monoclinic Nb₄As₃P (C2) by vdW-DF3-opt1 (remark: doubtful: it includes the strain energy of another functional's geometry) → energy of mixing ΔE_mix (reference states: NbAs and NbP, both in space group I41md) 10.74 meV/atom